Computed values

We ran transition-state theory on RPBE//r2SCAN+rVV10 on the reaction AsH3(g) → AsH2* + H* (dissociative adsorption) at the two atoms of one dimer (bare Si and bare Si) on clean Si(001)-2x1 with its in-plane lattice constant changed by +3.0% (slab model with a 2.51 nm² lateral cell) (remark: r2SCAN+rVV10 missed its lab check on barriers) and found that its log10 of the rate constant of crossing the barrier in s⁻¹ (from the adsorbed state, 800 °C) is 10.7 and its log10 of the rate constant of crossing the barrier in s⁻¹ (from the adsorbed state, 1000 °C) is 11.0.